Computed values

compound & symmetry & theory & density [g/cm3] & energy of cohesion [eV per atom] & DOS(E_F) [per eV per atom] \\
\hline
CsAuZn2 & R3m & r²SCAN+rVV10 & 6.69 & 2.19 & 0.355 \\